First-principles data

crystal & space group & theory & result \\
\hline
MgGeSe2 & P3m1 & PET-MAD-S 1.6 (machine-learned potential) & min. optical phonon freq. at Γ (imag. as negative) 82.34 1/cm \\
KLaRu2O6 & Amm2 & PBEsol & unit-cell parameter a 7.354 Å; b-axis length 3.217 Å; c lattice constant 10.14 Å; ρ 6.589 g/cc; average nearest-neighbor distance 2.075 Å; d_min(Ru–first shell) 1.846 Å \\